Computed values

compound	case	method	remark	d<sub>min</sub>(N–Al) [angstrom]	longest N–Al bond length [angstrom]	surface–adsorbate N–C bond length [angstrom]
clean AlN(10-10)	surface N atom (bonded to 3 Al, and to C of the adsorbate; 0.1 Å above the adsorbate-free surface's top heavy atom) beside intact adsorbed W(CO)6, areal coverage of 1.08 per square nanometer	r2SCAN+rVV10	at best metastable, as a reacted form is lower; a bond of the surface opens	1.95	1.96	1.44